DFT results

Q: What does r2SCAN give for Fe2Ni6Ir [C2/m]?
A: The mean Bader charge (Fe) is 0.55 e, the mean Bader charge (Ni) is -0.05 e and the mean Bader charge (Ir) is -0.78 e.

Q: What does r2SCAN+rVV10 shifted to the HSE06 gap give for C₁₈H₁₆N₂S₂ [P2₁/c, monoclinic]?
A: The onset of direct absorption at 1 per μm is 4.25 eV, the theoretical onset above band gap is 0.06 eV, the onset of direct absorption at 10 per μm is 4.34 eV, the direct absorption at 589 nm is 0.00 per μm and the efficiency of an ideal solar cell 0.5 μm thick by direct absorption is 0.0 %.

Q: What does r2SCAN give for CuPd₅Sb [P4/mmm, tetragonal]?
A: The shear modulus is 45.1 GPa, the Young's modulus is 123 GPa, the Poisson ratio is 0.37, the density is 10.5 g/cm³, the hydrostatic bulk modulus is 153 GPa and the universal anisotropy index is 1.7.

Q: What does r2SCAN give for Cu2AuPSe4 [I-42m]?
A: The energy above hull is 58 meV/atom, the cohesive energy is 3.21 eV/atom, the density is 6.45 g/cm³ and the formation energy with spin-orbit coupling is -0.118 eV/atom.

Q: What does r2SCAN give for Mo₆W₃Nb₂Ta [Immm, orthorhombic]?
A: The mean Bader charge (Ta) is 0.71 e, the mean Bader charge (Nb) is 0.75 e, the mean Bader charge (W) is -0.29 e and the mean Bader charge (Mo) is -0.22 e.

Q: What does r2SCAN give for SnAs₃ [Pmm2, orthorhombic]?
A: The resistivity times mean free path along worst axis is 33.0 ×10⁻¹⁶ Ω m².

Task: estimate the r2SCAN result for Cu₂PdMg₂ [R3̄m, rhombohedral].
Answer: volume 14.7 Å³ per atom

Q: What does r2SCAN+U+rVV10 give for MnTl₂NaCl₆ [I4/m, tetragonal]?
A: The site moments (Mn) is 3.74 μB.